Calculated properties

Calculations on hexagonal TlPdY in P$\bar{6}$2m with TM yield a near-Fermi-level density of states (DOS, window half-width ≈ 0.2 eV) of 0.690 states/eV per atom.